Within a mean-field microkinetic model on r2SCAN+rVV10//rev-vdW-DF2 (worse than guessing on published processes), thermal ALD of Rh on Rh(111) from RhH(PF3)4, then HI, then H2 (doses: 10 Pa for 2 s then 100 Pa for 10 s then 100 Pa for 10 s, with 5 s purges) (remark: this model missed its lab check; the slab's lower magnetic state isn't used; unlimited, CVD-like growth from an endless supply of gas, with solid Rh2P favoured; the precursor alone deposits more if its residues can form a compound; not yet steady) is found to have a net Rh growth per cycle (200 °C) of 0.33 atoms/nm².